Calculated properties

According to rev-vdW-DF2, Nb on Hf's site beside a vacancy of S in free-standing monolayer 1T-HfS2 (remark: a further charge may be stable) has a charge state with the lowest formation energy at midgap EF of 1 e.

At the LAK + Boltzmann transport with a constant mean free path level, Cu4Zr3Si2 (space group P-62m, hexagonal) (DFT-r2SCAN optimised crystal structure) (remark: not checked against measurements) shows an orbital contribution to the transverse MR ratio (3-axis avg., B·λ = 100 T·nm) of 2.6 %, an orbital contribution to the transverse MR ratio (3-axis avg., B·λ = 1000 T·nm) of 76 %, a three-axis-averaged longitudinal orbital magnetoresistance at Bλ = 100 T·nm of 0.93 % and a three-axis-averaged longitudinal orbital magnetoresistance at Bλ = 1000 T·nm of 15 %.

At the optB88-vdW//rev-vdW-DF2 level, CH3C(CH3)NC(CH3)NC(CH2)CH2/Cu(111) (remark: the same calculation in rev-vdW-DF2 missed its lab check) shows an E_form (ref. CH4(g), NH3(g), H2(g)) of 8.13 eV.

At the PBE0-D3(BJ)//ωB97X-D3(BJ) level, the gas-phase dissociative ionization e⁻ + ZnMe(OtBu) → ZnMe⁺ + OtBu + 2 e⁻ (remark: not checked against measurements) shows a reaction threshold energy from thermochemistry at 0 K of 10.95 eV.

According to ωB97M-V/SMD//B3LYP-D4, the neutral hydrolysis of the Si-N bond in the silicon oxynitride cluster model Si(OSiH3)(NH2)2-NHSiH3 in water (associative pathway in pure water, 3 extra explicit H2O) (remark: this method missed its lab check) has a relative electronic energy of the pre-reactive complex (separated reactants set to zero) of -38.0 kJ/mol, an electronic energy of TS1 (Si–O bond formation) relative to the isolated reactants of 33.4 kJ/mol, an electronic energy of adduct IM1 with respect to the separated reactants of -77.3 kJ/mol, an electronic energy of the second saddle point (H transfer) relative to the separated-reactant asymptote of -23.8 kJ/mol, a ΔE_elec of INT2 (adduct) vs. separated reactants of -30.1 kJ/mol and a ΔE(TS3, H transfer) relative to isolated reactants of -25.0 kJ/mol.

According to PBE0-D3(BJ)//ωB97X-D3(BJ), the reaction of TiF4 with Si2Cl6 to form Ti(SiCl3)F3 and SiCl3F in the gas phase (remark: not checked against measurements; a far lower saddle may exist) has a H(TS) − H(separated reactants) at 298 K on the singlet (S = 0) surface of 191.8 kJ/mol.

At the rev-vdW-DF2 level, the reaction CHNH* → CNH* + H* on Rh(111) (remark: not checked against measurements) shows a ΔE_rxn (species adsorbed separately) of 0.01 eV.

According to B3LYP-D4/C-PCM with no outer waters, [CoCl3(OH)]²⁻ in aqueous solution (tetrahedral, quartet) has a minimum bond length r_min(Co–Cl) of 2.338 Å, a longest Co–Cl bond length of 2.347 Å and a bond distance between cobalt and the hydroxyl oxygen of 1.940 Å.